{"compound": "Ga2AlP3", "space_group": "Imm2", "method": "HSE", "calculated band gap [eV]": 2.3}
{"compound": "Cd3ZnTe2Se2", "space_group": "Cmm2", "system": "+1% biaxial strain in the (010) plane, other dimensions held", "method": "PBE0@PBE", "calculated band gap [eV]": 1.9}
{"compound": "ordered InP0.25As0.75", "space_group": "Cm", "method": "HSE", "calculated band gap [eV]": 0.6}
{"compound": "Si2GeO6", "space_group": "C222", "system": "+1% uniaxial strain along [100]", "method": "PBE0@PBE", "calculated band gap [eV]": 7.3}